Computed values

Calculations on the point defect Va<sub>P</sub><sup>0</sup> in B<sub>6</sub>N<sub>5</sub>P [Pmm2] (48-atom cell) with GFN1-xTB (tight binding) (remark: doubtful) yield a calculated maximum bandgap in the neighbourhood of the Fermi energy of 2.241 eV.
With HISS, we obtain for the point defect Ca<sub>Mg</sub> (site 3 of 3) in Mg<sub>5</sub>P<sub>8</sub> [C2/m] (1 in 10) a calculated maximum bandgap in the neighbourhood of the Fermi energy of 1.664 eV and a calculated E<sub>LUMO</sub> − E<sub>HOMO</sub> of 1.664 eV.
With LDA, we obtain for a neutral Al vacancy (site 2 of 2) in Zn3Al2Sn3N8 [P-4] (32-atom cell) (remark: doubtful: the cell, or its vacuum, may be too small for this result) a calculated maximum bandgap in the neighbourhood of the Fermi energy of 0.309 eV and a calculated E<sub>LUMO</sub> − E<sub>HOMO</sub> of 0.000 eV.
Calculations on the point defect N<sub>O</sub> (site 4 of 4) in Sc<sub>2</sub>TaNbO<sub>8</sub> [C2] (1 in 32) with RS-DDH yield a calculated maximum bandgap in the neighbourhood of the Fermi energy of 3.049 eV, a calculated E<sub>LUMO</sub> − E<sub>HOMO</sub> of 3.049 eV, a total spin magnetic moment of the cell of 1 Bohr magnetons and a largest atomic spin magnetic moment of 0.648 Bohr magnetons.
With HSE06, we obtain for the point defect Pt<sub>Se</sub><sup>0</sup> (site 1 of 2) in a sheet of ordered PtS<sub>0.5</sub>Se<sub>1.5</sub> (24-atom cell) a calculated maximum bandgap in the neighbourhood of the Fermi energy of 1.918 eV and a calculated E<sub>LUMO</sub> − E<sub>HOMO</sub> of 1.918 eV.
With HSE06, we obtain for the point defect Va<sub>Tl</sub><sup>0</sup> (14-fold site) in Tl<sub>3</sub>FeCl<sub>5</sub> [Fmmm] (36-atom cell) (remark: doubtful) a calculated maximum bandgap in the neighbourhood of the Fermi energy of 2.341 eV.
With HSE06, we obtain for a neutral Se-on-S antisite in Sr3SSe2 [Immm] (30-atom cell) a calculated maximum bandgap in the neighbourhood of the Fermi energy of 3.190 eV and a calculated E<sub>LUMO</sub> − E<sub>HOMO</sub> of 3.190 eV.
Calculations on the point defect Va<sub>P</sub><sup>0</sup> (site 2 of 3) in In<sub>7</sub>NP<sub>6</sub> [Imm2] (28-atom cell) with HSE06 yield a calculated maximum bandgap in the neighbourhood of the Fermi energy of 0.287 eV and a calculated E<sub>LUMO</sub> − E<sub>HOMO</sub> of 0.000 eV.